First-principles data

Within SevenNet-l3i5 (machine-learned potential), Ge_i (q = 0) in ordered Cd2Sn2.5Ge0.5O8 in P-1, no. 2 (26-atom cell, μ_i = μ_i(pure element)) is found to have a ΔE_f of 0.65 eV.
Within PBEsol, Al_Mn in Mn2K2RbF7 in I4/mmm, no. 139 (substituted fraction x = 1/4) (remark: not the ground state; doubtful: the moment doesn't fit the electron count, so bands are partly filled on this k-mesh) is found to have a net spin magnetization integrated over the cell of 14.44 Bohr magnetons and a largest atomic spin magnetic moment of 4.209 Bohr magnetons.
Within TASK, BiSnIn2Au2 in R3m, no. 160 is found to have a density of states within about 0.4 eV of the Fermi energy of 0.334 states/eV per atom.
The (010) surface of V2AlTiC4 in C2/m, no. 12 (5.9 Å thick) was studied in HSEsol, where its density of states within about 0.2 eV of the Fermi energy equals 0.281 states/eV per atom.
The (110) surface of Zr3NbPd2 in P4/mmm (9.5 Å film) was studied in r2SCAN, where its average nearest-neighbor distance equals 2.757 angstrom, its distance between the top and bottom atomic planes of the slab equals 7.543 angstrom and its closest atom–atom distance equals 2.717 angstrom.
Cd substituting for Mg in MgZnAl in P-62m (16.7% Cd) was studied in HSE06, where its density of states within about 0.4 eV of the Fermi energy equals 0.296 states/eV per atom.
SnCsSbBr6 in P312, no. 149 was studied in PBEsol, where its second-order elastic constant C33 equals 8.91 GPa, its second-order elastic constant C44 equals 4.57 GPa, its ν_VRH equals 0.391, its longitudinal wave velocity of the polycrystalline aggregate equals 1.886 km s⁻¹, its v_t (polycrystal) equals 0.799 km s⁻¹ and its Debye temperature (elastic) equals 77.27 K.
Within HSE06, HgSiO3 in R-3c, no. 167 is found to have an enthalpy of formation of -1.49 eV/atom.
The (110) surface of MgYPdAu in F-43m (4.8 Å film) was studied in PET-OMAD-S (machine-learned potential), where its surface formation energy equals 0.94 J m-2.
Within SevenNet-0 (machine-learned potential), Cd4Mg2SSe5 in P1, no. 1 is found to have an enthalpy of formation of -0.84 eV/atom.
Within r2SCAN, Mg2CdS2Se in Cmc21 is found to have a calculated minimum direct band gap of 2.950 eV.
Within r2SCAN, the (110) surface of HfZr3CN3 in P4mm (11.4 Å film) is found to have a surface formation energy of 1.63 J m-2.
Within HSE06, Sn_Bi in BiPd6La in P4/mmm, no. 123 (substituted fraction x = 1/4) is found to have a density of states within about 0.4 eV of the Fermi energy of 0.271 states/eV per atom.
Ta_Hf in HfV2MgO6 in R3, no. 146 (substituted fraction x = 1/4) was studied in PBEsol, where its net spin magnetization integrated over the cell equals 17 Bohr magnetons and its largest atomic spin magnetic moment equals 1.686 Bohr magnetons.
Within LDA, Mg_Cd (q = 0) in ZnCdMgS3 in Cm, no. 8 (36-atom cell, μ_i = μ_i(pure element)) (remark: doubtful: it includes the strain energy of another functional's geometry) is found to have a ΔE_f of -1.60 eV.
The (110) surface of Al3Fe4Si in P4/mmm, no. 123 (9.9 Å thick) was studied in MS0, where its WF equals 4.52 eV.